Crystal	Space group	Method	Remark	Result
orthorhombic cesium copper neptunium telluride (CsCuNpTe<sub>3</sub>)	Cmcm	r2SCAN+rVV10 shifted to the HSE06 gap	-	refractive index at long wavelengths 2.79; electronic permittivity 7.78; refractive index at 589 nm 2.89; birefringence at long wavelengths 0.475; birefringence at 589 nm 0.503; onset of direct absorption at 1 per μm 1.61 eV
orthorhombic praseodymium aluminum germanide (Pr<sub>2</sub>Al<sub>3</sub>Ge<sub>4</sub>)	Cmce	r2SCAN	-	energy of formation -0.49 eV per atom
tetragonal Cr-Rh-Cu-Al compound CrRh<sub>4</sub>CuAl<sub>2</sub>	P4/mmm	r2SCAN	metallic, and in good metals electrons carry most of the heat	bulk over shear modulus 2.20; longitudinal sound speed 6.10 km/s; transverse sound speed 3.24 km/s; mean sound speed 3.62 km/s; Debye temperature 457 K; minimum lattice thermal conductivity 1.3 W/(m K)
rhombohedral UMn$_{3}$Na$_{4}$S$_{8}$	R$\bar{3}$m, no. 166	r2SCAN	-	nearest neighbours (Mn–S) 2.51 Å; nearest neighbours (U–S) 2.62 Å; nearest neighbours (Na–S) 2.83 Å
KNa2AgBr4	Cmcm	r2SCAN+rVV10	-	distance to the next valence band 0.00 eV
cubic Li-Pd-Ga compound Li<sub>2</sub>PdGa	F-43m	r2SCAN	-	absorption of a small sphere in water (400 to 700 nm) 42 μm²/μm³; absorption of a small sphere in water (700 to 1350 nm) 1.4 μm²/μm³
monoclinic rubidium vanadium fluoride (Rb<sub>2</sub>V<sub>3</sub>F<sub>8</sub>)	C2/m	r2SCAN+U	-	energy above hull 73 meV/atom; density 3.54 g/cm³
monoclinic barium palladium oxide (Ba<sub>6</sub>Pd<sub>2</sub>O)	P2<sub>1</sub>/c	r2SCAN	-	computed band gap 0.00 eV
Ba3SrIn4	P4/mmm	r2SCAN	-	elastic constant (C11) 39.6 GPa; elastic constant (C12) 15.2 GPa; elastic constant (C13) 16.6 GPa; elastic constant (C33) 40.8 GPa; elastic constant (C44) 22.5 GPa; elastic constant (C66) 23.7 GPa
Ni2Pt9Au	P4/mmm	r2SCAN	-	states at the Fermi level 1.21 per eV per atom
tetragonal bismuth manganese platinum oxide (BiMnPtO<sub>6</sub>)	P4<sub>2</sub>nm	r2SCAN	-	quadrupole coupling size (Mn) 23.8 MHz; highest NQR line (Mn) 6.61 MHz
Ca2ZnPtO6	P21/c	r2SCAN	-	volume 11.6 Å³ per atom
monoclinic barium platinum gold oxide (Ba<sub>6</sub>PtAu<sub>2</sub>O)	P2<sub>1</sub>/c	r2SCAN	-	nearest neighbours (Ba–O) 2.77 Å; nearest neighbours (Ba–Pt) 3.07 Å; nearest neighbours (Ba–Au) 3.31 Å
triclinic C<sub>28</sub>H<sub>34</sub>CuN<sub>4</sub>O<sub>6</sub>	P-1	r2SCAN+rVV10	-	elastic constant (C45) 0.5 GPa; elastic constant (C46) 0.2 GPa; elastic constant (C56) 2.2 GPa
tetragonal chromium boride (Cr<sub>5</sub>B<sub>3</sub>)	I4/mcm	r2SCAN	-	mean Bader basin volume (Cr) 9.1 Å³; mean Bader basin volume (B) 8.9 Å³
hexagonal palladium bismuth antimonide (Pd<sub>2</sub>BiSb)	P-6m2	r2SCAN	-	field gradient Vzz (Pd) -5.07 ×10²¹ V/m²; field gradient's asymmetry (Pd) 0.00; quadrupole coupling size (Pd) 80.8 MHz; highest NQR line (Pd) 24.3 MHz; field gradient Vzz (Bi) 13.1 ×10²¹ V/m²; field gradient's asymmetry (Bi) 0.00
tetragonal Co<sub>4</sub>Y<sub>3</sub>B<sub>4</sub>N<sub>3</sub>	I4/mmm	r2SCAN	-	electrons per atom (filled shells, N 2p) 4.1; band centre from the Fermi level (filled shells, N 2p) -4.79 eV
trigonal Sr-Mg-Au-In compound SrMg<sub>2</sub>Au<sub>2</sub>In	P-3m1	r2SCAN	-	states at Fermi level with spin-orbit coupling 0.36 per eV per atom
orthorhombic DyCsSiS<sub>4</sub>	P2<sub>1</sub>2<sub>1</sub>2<sub>1</sub>	r2SCAN+rVV10	-	energy of formation -1.69 eV per atom
Zr4FeAl	P4/mcc	r2SCAN	-	field gradient Vzz (Zr) 6.89 ×10²¹ V/m²; field gradient's asymmetry (Zr) 0.55; quadrupole coupling size (Zr) 29.3 MHz; highest NQR line (Zr) 8.35 MHz; field gradient Vzz (Fe) -3.86 ×10²¹ V/m²; field gradient's asymmetry (Fe) 0.00
orthorhombic manganese cobalt germanide (Mn<sub>3</sub>Co<sub>4</sub>Ge<sub>6</sub>)	Cmm2	r2SCAN	-	mean Bader basin volume (Mn) 11.4 Å³; mean Bader basin volume (Co) 11.4 Å³; mean Bader basin volume (Ge) 15.4 Å³
rhombohedral Ba-Sr-Pt compound Ba<sub>3</sub>SrPt<sub>8</sub>	R3m	r2SCAN	-	unscreened plasma energy of free electrons 3.50 eV; lowest plasmon 11.72 eV; sunlight absorbed by an opaque piece 46 %; daylight through a 10 nm film 20 %; width of hyperbolic range 0.00 eV; mean interband ε2 from 800 to 2500 nm 22
monoclinic K<sub>2</sub>RbGeF<sub>8</sub>	P2/m	r2SCAN	-	net moment 0.00 μB per atom
triclinic C<sub>26</sub>H<sub>20</sub>Mn<sub>2</sub>N<sub>4</sub>O<sub>12</sub>P<sub>2</sub>	P-1	r2SCAN+rVV10	-	mean Bader charge (N) -1.36 e; mean Bader charge (H) 0.21 e; mean Bader charge (Mn) 1.56 e; mean Bader charge (C) 0.29 e; mean Bader charge (P) 3.87 e; mean Bader charge (O) -1.43 e
hexagonal Hf-Cu-Bi compound Hf<sub>6</sub>CuBi<sub>2</sub>	P-62m	r2SCAN	-	electrons per atom (filled shells, Hf 5d) 3.1; band centre from the Fermi level (filled shells, Hf 5d) -1.81 eV; electrons per atom (filled shells, Cu 3d) 9.5; band centre from the Fermi level (filled shells, Cu 3d) -3.91 eV; electrons per atom (filled shells, Bi 6s) 1.5; band centre from the Fermi level (filled shells, Bi 6s) -12.09 eV
orthorhombic vanadium platinum silicide (V<sub>12</sub>PtSi<sub>3</sub>)	Pmmm	r2SCAN	metallic, and in good metals electrons carry most of the heat	bulk over shear modulus 2.03; longitudinal sound speed 7.09 km/s; transverse sound speed 3.87 km/s; mean sound speed 4.31 km/s; Debye temperature 546 K; minimum lattice thermal conductivity 1.5 W/(m K)
rhombohedral lanthanum rhodium iridium nitride (La<sub>6</sub>Rh<sub>2</sub>IrN)	R3	r2SCAN	-	electrons per atom (filled shells, Ir 5d) 8.0; band centre from the Fermi level (filled shells, Ir 5d) -2.64 eV; electrons per atom (filled shells, N 2p) 4.0; band centre from the Fermi level (filled shells, N 2p) -2.77 eV
tetragonal Ba-Sr-Ca compound Ba<sub>4</sub>Sr<sub>4</sub>Ca<sub>5</sub>	I4/m	r2SCAN	-	nearest neighbours (Ca–Ca) 3.87 Å; nearest neighbours (Ba–Ca) 4.09 Å; nearest neighbours (Sr–Ca) 4.11 Å
tetragonal Cu<sub>2</sub>Ce<sub>2</sub>O<sub>2</sub>TeSe	P4mm	HSE06	-	computed band gap 2.23 eV
Na2PbTcCl8	P2/m	r2SCAN+rVV10	-	band centre from the valence band top (filled shells, Cl 3p) -2.58 eV
Ca2Pt7GaP3	I-4m2	r2SCAN	-	reflectance (450 nm) 48 %; reflectance (550 nm) 52 %; reflectance (633 nm) 58 %; reflectance (650 nm) 58 %
monoclinic C<sub>14</sub>H<sub>14</sub>AgClN<sub>4</sub>O<sub>6</sub>	C2/c	r2SCAN+rVV10 shifted to the HSE06 gap	-	refractive index at 589 nm (at 25° from a) 1.65; refractive index at 589 nm (along b) 1.86; refractive index at 589 nm (at 43° from c) 1.93